First-principles data

At the DFT (r2SCAN) level, PrLi₃Sb₂ (space group P3̄m1) shows a shear modulus of 34.3 GPa, a Young's modulus of 81.8 GPa, a Poisson ratio of 0.19, a density of 4.95 g/cm³, a hydrostatic bulk modulus of 44.5 GPa and a universal anisotropy index of 1.1.
According to DFT (r2SCAN), ZnAg₃Y₄ (space group P4/mmm) has a shear modulus of 32.5 GPa, a Young's modulus of 84.6 GPa, a Poisson ratio of 0.30, a density of 6.57 g/cm³, a hydrostatic bulk modulus of 70.5 GPa and a universal anisotropy index of 0.14.
At the DFT (r2SCAN) level, ZnNi₂FeN (space group P4/mmm) shows a shear modulus of 81.3 GPa, a Young's modulus of 214 GPa, a Poisson ratio of 0.32, a density of 7.91 g/cm³, a hydrostatic bulk modulus of 195 GPa and a universal anisotropy index of 0.57.
According to DFT (r2SCAN), ZnPd₄CaSb₂ (space group R3̄m) has a shear modulus of 20.4 GPa, a Young's modulus of 56.2 GPa, a Poisson ratio of 0.38, a density of 8.39 g/cm³, a hydrostatic bulk modulus of 64.9 GPa and a universal anisotropy index of 1.0.
According to DFT (r2SCAN), Y₃SbO₇ (space group Cmcm) has a shear modulus of 95.7 GPa, a Young's modulus of 242 GPa, a Poisson ratio of 0.26, a density of 5.72 g/cm³, a hydrostatic bulk modulus of 169 GPa and a universal anisotropy index of 0.04.
According to DFT (r2SCAN), ZnCuMgY (space group F4̄3m) has a shear modulus of 36.0 GPa, a Young's modulus of 92.3 GPa, a Poisson ratio of 0.28, a density of 5.35 g/cm³, a hydrostatic bulk modulus of 71.1 GPa and a universal anisotropy index of 0.23.
According to r²SCAN+U, Fe₄Sm₂Ba₂O₁₁ (space group Cmmm) has a shear modulus of 83.3 GPa, a Young's modulus of 213 GPa, a Poisson ratio of 0.28, a density of 6.74 g/cm³, a hydrostatic bulk modulus of 160 GPa and a universal anisotropy index of 0.23.
According to DFT (r2SCAN), Cu₁₂Sc (space group I4/mmm) has a shear modulus of 50.5 GPa, a Young's modulus of 136 GPa, a Poisson ratio of 0.34, a density of 8.23 g/cm³, a hydrostatic bulk modulus of 145 GPa and a universal anisotropy index of 0.38.
According to DFT (r2SCAN), Ti₂Lu₂O₅Se₂ (space group I4/mmm) has a shear modulus of 47.7 GPa, a Young's modulus of 115 GPa, a Poisson ratio of 0.20, a density of 6.68 g/cm³, a hydrostatic bulk modulus of 35.0 GPa and a universal anisotropy index of 6.2.
At the DFT (r2SCAN) level, Nb₂Ti₃C₄ (space group C2/m) shows a shear modulus of 149 GPa, a Young's modulus of 365 GPa, a Poisson ratio of 0.23, a density of 5.98 g/cm³, a hydrostatic bulk modulus of 221 GPa and a universal anisotropy index of 0.12.
According to DFT (r2SCAN), V2WZn (space group P4/mmm) has a shear modulus of 102 GPa, a Young's modulus of 255 GPa, a Poisson ratio of 0.25, a density of 10.2 g/cm³, a hydrostatic bulk modulus of 164 GPa and a universal anisotropy index of 0.22.
At the DFT (r2SCAN) level, Sn₄Au₃As (space group Cmmm) shows a shear modulus of 23.2 GPa, a Young's modulus of 63.1 GPa, a Poisson ratio of 0.36, a density of 10.2 g/cm³, a hydrostatic bulk modulus of 75.6 GPa and a universal anisotropy index of 4.0.
At the DFT (r2SCAN) level, CoYSiN (space group P4/nmm) shows a shear modulus of 84.8 GPa, a Young's modulus of 219 GPa, a Poisson ratio of 0.29, a density of 5.85 g/cm³, a hydrostatic bulk modulus of 170 GPa and a universal anisotropy index of 0.19.
According to DFT (r2SCAN), Hf₄GeP (space group P4/mcc) has a shear modulus of 105 GPa, a Young's modulus of 255 GPa, a Poisson ratio of 0.21, a density of 12.3 g/cm³, a hydrostatic bulk modulus of 148 GPa and a universal anisotropy index of 0.09.
According to DFT (r2SCAN), AgAsSe₂ (space group R3̄m) has a shear modulus of 26.2 GPa, a Young's modulus of 70.1 GPa, a Poisson ratio of 0.34, a density of 6.59 g/cm³, a hydrostatic bulk modulus of 71.0 GPa and a universal anisotropy index of 0.90.
According to DFT (r2SCAN), AuIr₃La₆ (space group P2₁/m) has a shear modulus of 15.4 GPa, a Young's modulus of 42.2 GPa, a Poisson ratio of 0.37, a density of 8.91 g/cm³, a hydrostatic bulk modulus of 49.8 GPa and a universal anisotropy index of 0.94.